Calculated properties

Calculations on a neutral Mg vacancy in MgGa3 (space group Pm-3m) (32-atom cell, Ga-rich) with r2SCAN yield a defect formation energy of 0.20 eV.
Calculations on a neutral Ti-on-Ta antisite (site 2 of 3) in Ta₂TiC₃ (space group Pmmm, No. 47) (48-atom cell, μ_i = μ_i(pure element)) with vdW-DF3-opt1 (remark: doubtful: it includes the strain energy of another functional's geometry) yield a defect formation energy of -0.52 eV.
With SevenNet-l3i5+D3(BJ) (machine-learned potential), we obtain for a neutral O vacancy defect (next to 5 Mg and 1 Zn) in ordered Mg₀.₅Zn₀.₅O (space group P2/m, No. 10) (32-atom cell, μ_i = μ_i(pure element)) a defect formation energy of 6.32 eV.
Calculations on a neutral Ni vacancy defect (4-fold site) in La₂Ni₃AgSi₄ (space group P4̄m2, No. 115) (30-atom cell, μ_i = μ_i(pure element)) with r2SCAN yield a defect formation energy of 1.14 eV.
With PBEsol, we obtain for a neutral C vacancy defect (next to 1 Hf and 5 Ti) in ordered Hf₀.₅Ti₀.₅C (space group P4/nmm, No. 129) (32-atom cell, μ_i = μ_i(pure element)) a defect formation energy of 0.97 eV.
With LDA, we obtain for a neutral K vacancy in KNa2Ag3P2 (space group R-3m) (32-atom cell, from the pure elements) a defect formation energy of 2.21 eV.
With PET-OMAD-S (machine-learned potential), we obtain for a neutral Zn vacancy (site 5 of 5) in La2Zn7Ga (space group P-4m2) (30-atom cell, from the pure elements) a defect formation energy of 0.96 eV.
Calculations on a neutral Ni vacancy defect in Co₃Ni₂O₈ (space group C2/m, No. 12) (26-atom cell, μ_i = μ_i(pure element)) with r2SCAN (remark: doubtful) yield a defect formation energy of 4.05 eV.
Calculations on a neutral Ca vacancy defect (13-fold site) in dicalcium plumbide (space group Pnma, No. 62) (supercell of 24 atoms, under lead-rich conditions) with PBEsol yield a defect formation energy of 0.91 eV.
Calculations on a neutral Pt interstitial in La₂VPt₃Si₄ (space group P4̄m2, No. 115) (30-atom cell, μ_i = μ_i(pure element)) with MACE-MPA-0 (machine-learned potential) yield a defect formation energy of 1.23 eV.
Calculations on a neutral Ga vacancy defect (next to 6 Fe, 7 Ga and 1 Zr) in ZrFe₅Ga₇ (space group C2, No. 5) (26-atom cell, μ_i = μ_i(pure element)) with HSE06 (remark: doubtful: it includes the strain energy of another functional's geometry) yield a defect formation energy of 2.05 eV.
With PBEsol, we obtain for a neutral Ni vacancy defect (next to 4 Fe, 4 Mn and 4 Ni) in Mn₂Fe₃Ni₃ (space group P4mm, No. 99) (32-atom cell, μ_i = μ_i(pure element)) (remark: doubtful) a defect formation energy of 2.13 eV.
Calculations on a neutral O vacancy defect (site 3 of 3) in tantalum(V) oxide (space group Pbam, No. 55) (supercell of 28 atoms, under oxygen-rich conditions) with r2SCAN yield a defect formation energy of 6.53 eV.
Calculations on a neutral Ag-on-Sc antisite (8-fold site) in Sc4Ag2CuAl (space group R-3m) (32-atom cell, from the pure elements) with WC (remark: doubtful: it includes the strain energy of another functional's geometry) yield a defect formation energy of 0.84 eV.
With optB88-vdW, we obtain for a neutral Pb-on-Tl antisite in Tl₂PbHfSe₄ (space group C2/c, No. 15) (32-atom cell, μ_i = μ_i(pure element)) (remark: doubtful: it includes the strain energy of another functional's geometry) a defect formation energy of 1.15 eV.
With LDA, we obtain for a neutral H interstitial defect in Na₂RhF₆ (space group P3̄1m, No. 162) (27-atom cell, μ_i = μ_i(pure element)) (remark: doubtful: it includes the strain energy of another functional's geometry) a defect formation energy of -1.66 eV.
Calculations on a neutral S vacancy defect (site 1 of 3) in BeLa₃CrS₇ (space group P6₃, No. 173) (24-atom cell, μ_i = μ_i(pure element)) with r2SCAN (remark: not the ground state) yield a defect formation energy of 3.76 eV.
With HSE06, we obtain for a neutral Ag vacancy defect (site 1 of 2) in PdAg₂ (space group Pnma, No. 62) (supercell of 36 atoms, under palladium-rich conditions) (remark: doubtful: it includes the strain energy of another functional's geometry) a defect formation energy of 0.91 eV.
Calculations on a neutral Si-on-Ge antisite in In₂GeSiO₇ (space group Cm, No. 8) (44-atom cell, μ_i = μ_i(pure element)) with PBEsol yield a defect formation energy of -3.45 eV.
Calculations on a neutral C interstitial defect in HfAuAg (space group I4mm, No. 107) (27-atom cell, μ_i = μ_i(pure element)) with PBEsol yield a defect formation energy of 2.12 eV.
With HSE06, we obtain for a neutral Mg-on-Si antisite in BaMg₄GeSi₂ (space group P4/mmm, No. 123) (32-atom cell, μ_i = μ_i(pure element)) (remark: doubtful: it includes the strain energy of another functional's geometry) a defect formation energy of 1.76 eV.
With rVV10, we obtain for a neutral Ga-on-Se antisite (site 2 of 3) in In₄Ga₂Te₃Se₃ (space group P3m1, No. 156) (36-atom cell, μ_i = μ_i(pure element)) a defect formation energy of 2.46 eV.
Calculations on a neutral P vacancy defect in Al₃PAs₂ (space group C2, No. 5) (48-atom cell, μ_i = μ_i(pure element)) with SevenNet-l3i5+D3(BJ) (machine-learned potential) yield a defect formation energy of 3.66 eV.
With vdW-DF3-opt2, we obtain for a neutral Au-on-Ge antisite in SrAu3Ge (space group C2/m) (30-atom cell, from the pure elements) (remark: doubtful: it includes the strain energy of another functional's geometry) a defect formation energy of 0.46 eV.